Calculated properties

| Compound | System | Theory | Remark | Distance from Ru to its farthest bonded C neighbour in the adsorbate [Å] | Ruthenium–platinum bond distance to the adsorbate [Å] |
|---|---|---|---|---|---|
| bare RuAl(110) | surface Ru atom (bonded to H, 6 Al and 4 Ru, and to 2 C and Pt of the adsorbate; 0.5 Å above the adsorbate-free surface's top heavy atom) beside intact adsorbed Pt(MeCp)Me3, coverage 1.00 per nm² | r2SCAN+rVV10 | partly dissociated, with a bond stretched by over 18%; at best metastable, as a reacted form is lower | 2.33 | 2.87 |